Compound	Symmetry	System	Theory	Remark	Result
wurtzite zinc monoxide	P63mc, hexagonal	N_O–Sn_Zn center, net charge +1 e	DFT (r2SCAN)	-	mean Bader charge on 4 Zn atoms at 3.5 Å from the defect centre 1.27 e; mean Bader charge on 2 O atoms at 3.8 Å from the defect centre -1.27 e; mean Bader charge on 2 O atoms at 4.0 Å from the defect centre -1.27 e
amorphous InGaZnO4 with 6.9 OH per nm²	-	surface Zn atom (bonded to 4 O, and to O of the adsorbate; 2.5 Å below the adsorbate-free surface's top heavy atom) beside reacted CO (turned into CHO2 (with OH from the slab, on In and Zn)), coverage 0.86 per nm²	r²SCAN on r²SCAN+rVV10 geometries	one small patch, and a learned potential made the glass; the surface is metastable, as it has a lower form; other products may be lower	ground-state q_Bader(Zn) 1.34 e; Bader charge of Zn with the core hole (hole charge included) 1.95 e